According to PBEsol ΔSCF on HSE06 geometries, a Si atom (bonded to 2 O at 1.62 Å and 2 N at 1.73 to 1.78 Å; 4.2 Å into the amorphous Si2N2O from the interface) in a stack of Si$_{2}$N$_{2}$O/Si(001) stack (remark: atoms' shifts narrowly missed their lab check; one small model of the interface; the frozen core made Si's shifts 12% too large in test molecules; includes this model's interface dipole) has a ΔE$_{B}$(Si 2p) referenced to the average line position inside the silicon of 2.99 eV, an initial-state component of the Si 2p chemical shift from the mean peak position inside the silicon of 1.38 eV and a final-state contribution to the Si 2p core-level shift relative to the mean line inside the silicon of 1.61 eV.

At the r2SCAN ΔSCF on HSE06 geometries level, a Si atom (bonded to 3 O at 1.63 to 1.64 Å and 1 Si at 2.55 Å; 1.4 Å from the defect's centre; 4.5 Å into the amorphous SiO2 from the interface) at an O vacancy (charge 0; 5.5 Å into the amorphous SiO2 from the interface) in a stack of SiO$_{2}$/Si(110) stack (remark: atoms' shifts narrowly missed their lab check; one small model of the interface; the frozen core made Si's shifts 12% too large in test molecules) shows a defect-induced shift in the Si 2p binding energy of the same atom of -0.62 eV.